Calculations on the 99Ru Mössbauer spectrum of ScRuPdAl [P4mm] with DFT (r2SCAN) yield an isomer shift against Ru metal (Ru) of -0.31 mm/s, a quadrupole coupling (Ru) of 0.21 mm/s, a field gradient Vzz (Ru) of 2.68 ×10²¹ V/m² and a field gradient's asymmetry (Ru) of 0.00.